AlB2-type yttrium diboride by DFT-r2SCAN => phonon-limited resistivity at 300 K along the best direction in r2SCAN, with any correction for spin-orbit coupling 14.10 μΩ cm
Tc2Al (space group I4/mmm) by DFT-r2SCAN => phonon-limited resistivity at 300 K along the best direction in r2SCAN, with any correction for spin-orbit coupling 12.27 μΩ cm
tetragonal V₈O (space group #136) by DFT-r2SCAN => phonon-limited resistivity at 300 K along the best direction in r2SCAN, with any correction for spin-orbit coupling 24.46 μΩ cm
hexagonal V₂InC (space group #194) by DFT-r2SCAN => phonon-limited resistivity at 300 K along the best direction in r2SCAN, with any correction for spin-orbit coupling 23.43 μΩ cm
ScAg2 (space group I4/mmm) by DFT-r2SCAN => phonon-limited resistivity at 300 K along the best direction in r2SCAN, with any correction for spin-orbit coupling 8.95 μΩ cm
η-Ti₃NiAl₂N by DFT-r2SCAN => phonon-limited resistivity at 300 K along the best direction in r2SCAN, with any correction for spin-orbit coupling 69.31 μΩ cm
Ti6ON2 (space group P-31m) by DFT-r2SCAN => phonon-limited resistivity at 300 K along the best direction in r2SCAN, with any correction for spin-orbit coupling 35.51 μΩ cm
tetragonal LaZnGa₃ (space group #107), spin-orbit: if heavy by DFT-r2SCAN => phonon-limited resistivity at 300 K along the best direction in r2SCAN, with any correction for spin-orbit coupling 18.46 μΩ cm, ratio of the highest to the lowest resistivity by direction in r2SCAN, with any correction for spin-orbit coupling 2.78, phonon-limited resistivity at 77 K by Ziman's formula 4.58 μΩ cm, rise of the phonon-limited resistivity with temperature at 300 K in r2SCAN, with any correction for spin-orbit coupling 0.349 % per K, Drude lifetime of the electrons at 300 K in r2SCAN, with any correction for spin-orbit coupling 12.0 fs, plasma energy in r2SCAN, with any correction for spin-orbit coupling 4.16 eV
tetragonal Pd₅Ag₄ (space group #139) by DFT-r2SCAN => phonon-limited resistivity at 300 K along the best direction in r2SCAN, with any correction for spin-orbit coupling 3.22 μΩ cm
MnP-type rhodium germanide by DFT-r2SCAN => phonon-limited resistivity at 300 K along the best direction in r2SCAN, with any correction for spin-orbit coupling 20.99 μΩ cm
monoclinic LaCdAl (space group #12) by DFT-r2SCAN => phonon-limited resistivity at 300 K along the best direction in r2SCAN, with any correction for spin-orbit coupling 44.37 μΩ cm
orthorhombic Zr₃ZnO (space group #63) by DFT-r2SCAN => phonon-limited resistivity at 300 K along the best direction in r2SCAN, with any correction for spin-orbit coupling 28.18 μΩ cm
beta-gallium by DFT-r2SCAN (remark: relaxed again into space group Cmcm) => phonon-limited resistivity at 300 K along the best direction in r2SCAN, with any correction for spin-orbit coupling 7.90 μΩ cm
tetragonal Sc₄GeS₃ (space group #139) by DFT-r2SCAN => phonon-limited resistivity at 300 K along the best direction in r2SCAN, with any correction for spin-orbit coupling 21.36 μΩ cm
G-phase Mg₆Ni₁₆Ge₇ by DFT-r2SCAN => phonon-limited resistivity at 300 K along the best direction in r2SCAN, with any correction for spin-orbit coupling 63.46 μΩ cm
Ti3MoAl2 (space group P-3m1) by DFT-r2SCAN => phonon-limited resistivity at 300 K along the best direction in r2SCAN, with any correction for spin-orbit coupling 57.32 μΩ cm